Computed values

We ran HISS on oxygen interstitial near the interface between orthorhombic HfO2(100) and amorphous SiO2 (4.8 Å into the amorphous SiO2 from interface 1, bonded to 2 Si at charge 0, bonded to 2 Si at charge -2) (remark: one site in one model; the defect moves or rebonds away from this site; its depth differs with its charge; the same calculation in HSE06 missed its lab check) and found that its ε(0/-2) above the valence band of orthorhombic-phase HfO2 is 3.54 eV.